Simulation summary

SCAN predicts that CdHg3SSeTe2 (Amm2) (remark: doubtful: it includes the strain energy of another functional's geometry) has a mixing energy relative to Hg4SSeTe2 and Cd4SSeTe2 in the Amm2 structure of -2.854 meV/atom.